| formula | symmetry | system | measured | method | remark | result |
|---|---|---|---|---|---|---|
| Sr$_{4}$Al$_{6}$O$_{13}$ | I-43m | - | - | rigid-ion Morse (force field) | - | polycrystalline shear modulus in the Voigt-Reuss-Hill approximation 19.55 GPa; E$_{Hill}$ 54.12 GPa; elastic stiffness constant C$_{11}$ 103.5 GPa; elastic stiffness constant C$_{12}$ 65.23 GPa; elastic stiffness constant C$_{44}$ 19.83 GPa; frequency of the highest optical mode at Γ in the computed cell 857.2 cm^-1 |
| HfNbO4 | P2_1/c | - | - | GGA-PBE | - | computed bandgap energy 0.00 eV |
| Mo$_{2}$SSe$_{2}$Te | P2$_{1}$/m | two-dimensional (2D) nanosheet, 1 layer | - | r²SCAN+D3(BJ) | doubtful | VBM depth below vacuum 5.28 eV |
| Ta$_{3}$Ge$_{5}$Si | C2 | neutral tantalum vacancy (VTa) (next to 9 Ge and 1 Si), 27-atom cell | - | GGA-PBEsol | - | electronic density of states near the Fermi level (within about 0.4 eV) 0.338 states/eV per atom |
| LiBO2 | P21/c | (010) surface, 4.4 Å film | - | AM05 | - | VBM depth below vacuum 7.55 eV |
| SrCaSbI | P4/mmm | (110) surface, 6.6 Å film | - | HSE06+D4 | - | VBM depth below vacuum 4.23 eV |
| NiHgAl$_{4}$ | R-3m | (11-20)-oriented surface, 4.1 Å film | - | GGA-PBEsol | - | mean nearest-neighbour (NN) spacing 2.426 Å; film thickness measured between the outermost atomic centers 2.584 Å; shortest interatomic distance d$_{min}$ 2.330 Å |
| Cd$_{2}$SSe | P4/nmm | chlorine-for-sulfur substitution (ClS), 1 in 8 | - | DFT-LDA | doubtful: it includes the strain energy of another functional's geometry | ΔE$_{sub}$ -1.06 eV |
| pyrite-type PdSe$_{2}$ | - | (001)-oriented surface, 9.3 Å film | - | WC | doubtful | electronic density of states near the Fermi level (within about 0.2 eV) 0.471 states/eV per atom |
| RuAuGe$_{2}$ | Pmn2$_{1}$ | (100)-oriented surface, 3.7 Å film | - | PW91 | - | electronic density of states near the Fermi level (within about 0.2 eV) 0.823 states/eV per atom |
| Ni | Fm-3m | (001) surface, 8.7 Å film | work function = 5.22 eV ((001) face) | GGA-PBE | - | work function Φ 4.94 eV |
| BiSb$_{3}$Se$_{2}$Te$_{4}$ | Cm | two-dimensional (2D) nanosheet, 1 layer | - | DFT-LDA | - | EA 4.62 eV |
| GaScO$_{3}$ | R-3 | - | - | GGA-PBEsol | - | E$_{f}$ -2.74 eV/atom |
| zuktamrurite (FeP$_{2}$) | - | (010)-oriented surface, 14.1 Å film | - | r²SCAN | doubtful | mean nearest-neighbour (NN) spacing 2.208 Å; film thickness measured between the outermost atomic centers 12.85 Å; shortest interatomic distance d$_{min}$ 2.130 Å |
| GaAl4As5 | I-4 | (100) surface, 18.0 Å film | - | GGA-PBE | - | computed bandgap energy 0.66 eV |
| FeCu$_{3}$ | P4/mmm | - | - | SevenNet-l3i5 (machine-learned potential) | without LO-TO splitting | top zone-centre optical mode 271 cm^-1 |
| TiMnGa$_{2}$ | Pmmm | - | - | MACE-MPA-0 (machine-learned potential) | - | polycrystalline shear modulus in the Voigt-Reuss-Hill approximation 57.45 GPa; E$_{Hill}$ 147.5 GPa; Hill-averaged Poisson ratio 0.283; longitudinal wave speed c$_{L}$ in a polycrystal 5.283 km/s; transverse acoustic velocity v$_{T}$ in polycrystalline form 2.904 km/s; Debye characteristic temperature from elastic data 392.9 K |
| TiVO$_{4}$ | Cmcm | - | - | SevenNet-0 (machine-learned potential) | - | bulk modulus B$_{0}$ 79 GPa |
| ZrTi$_{5}$N$_{6}$ | C2/m | (010)-oriented surface, 13.7 Å film | - | r²SCAN+rVV10 | - | electronic density of states near the Fermi level (within about 0.2 eV) 0.412 states/eV per atom |
| rock-salt InN | Fm-3m | (001)-oriented surface, 7.0 Å film | - | GGA-PBE | - | work function Φ 4.27 eV |
| L12 Ni$_{3}$Fe | - | (111)-oriented surface, 4.0 Å film | - | DFT-LDA | - | work function Φ 5.41 eV |
| IrWO$_{5}$ | Amm2 | neutral lithium at an interstitial site (Li$_\text{i}$), 28-atom cell | - | LAK | - | electronic density of states near the Fermi level (within about 0.4 eV) 0.263 states/eV per atom |
| Ta2Br5Cl3 | Cm | - | - | PBE+D3(BJ) | - | average electron effective mass 1.80 m_e |
| Ta | - | (001)-oriented slab, about 13 Å thick, with Ag for the outermost Ta | - | GGA-PBEsol | - | electronic density of states near the Fermi level (within about 0.2 eV) 0.916 states/eV per atom |